Computed values

Crystal, System, Functional, Remark, Reactive adsorption energy E_ads vs. gas-phase adsorbate (more negative = stronger binding) [eV]
"Si2Cl6 on Mo(110) precovered with 0.5 ML O in threefold hollow sites, (2×1) cell", "coverage 0.89 per nm², reacted: split into Si2Cl4 (on O) and 2 × Cl (on Mo), 2 Si-Cl bonds opened", r2SCAN+rVV10, not checked against measurements; other products may be lower, -3.41
"acetylacetone (enol) adsorbed on Si(111), with one H on each top Si atom", "coverage 0.87 per nm², reacted: C5H9O2 (with H from the surface, on Si)", RPBE-D3//r2SCAN+rVV10, not checked against measurements; other products may be lower, -0.85
F2 on α-cristobalite SiO2(101) with 4.9 single silanols per nm², "coverage 0.61 per nm², reacted: split into F (on Si) and OHF (with OH from the surface, unbound), 1 F-F bond opened", r2SCAN+rVV10, this method missed its lab check; other products may be lower, -2.18
"O3 adsorbed on chlorinated monoclinic HfO2(-111), with 2.3 terminal Cl and 6.9 bridging Cl per nm²", "coverage 0.76 per nm², reacted: split into O2Cl (with Cl from the surface, unbound) and O (on Hf), 1 O-O bond opened", ωB97M-V//r2SCAN+rVV10, not checked against measurements; other products may be lower, 0.13
"Al(NMe2)3 adsorbed on Si0.5Ge0.5(100)-(2×1), with one H on each dimer atom", "coverage 0.82 per nm², reacted: 1 of its N on 1 Si, its Al on 1 Ge, inserted into a surface bond, and in the surface 1 Ge-Si bond opened", ωB97M-V//r2SCAN+rVV10, "not checked against measurements; one random arrangement of the alloy; counts from the monomer, though the vapour can be largely dimers; other products may be lower", -1.18
"AlCl3 adsorbed on fluorinated wurtzite ZnO(0001), with 5.6 bridging F per nm²", "coverage 0.92 per nm², reacted: split into AlCl2 (on F and Zn) and Cl (on Zn), 1 Al-Cl bond opened", ωB97M-V//r2SCAN+rVV10, "not checked against measurements; the slab has an unscreened polarization field; counts from the monomer, though the vapour can be largely dimers; other products may be lower", -4.08
SiH3(NEt2) adsorbed on bare α-Al2O3(0001), "coverage 0.73 per nm², reacted: split into SiC4H12N (on Al and O) and H (on Al), 1 Si-H bond opened", r2SCAN+rVV10, not checked against measurements; other products may be lower, -2.62
"O3 adsorbed on bare TiN(111), ending in Ti", "coverage 1.08 per nm², reacted: split into 3 × O (on Ti), 2 O-O bonds opened", r2SCAN+rVV10, this method missed its lab check; may include a change of the slab's magnetic state; the slab's magnetism is unchecked; the slab's magnetism is probably much exaggerated, -19.10